DFT results

r2SCAN+rVV10 run on short-circuited IrO2(100)/Hf0.5Zr0.5O2(001)/IrO2(100) capacitor with a polar Pca2_1 film and O-terminated electrodes, 8 cation planes thick, ordered alloy, rutile IrO2 strained to fit the film, abrupt single-domain model, polarization counted from cubic fluorite, with 1/2 N added for each outermost cation at its top interface, polarized away from the top interface, at the interface that the polarization points toward (remark: not checked against measurements; an electrode reconstructed; the film reconstructed here) finished: 2D density of Zr(film)···O(electrode) close contacts = 6.3 per nm², minimum distance between Zr in the film and O in the electrode = 2.04 Å, average Zr(film)–O(electrode) contact distance = 2.22 Å, 2D density of Hf(film)···Ir(electrode) close contacts = 6.3 per nm², minimum distance between Hf in the film and Ir in the electrode = 2.68 Å, average Hf(film)–Ir(electrode) contact distance = 3.23 Å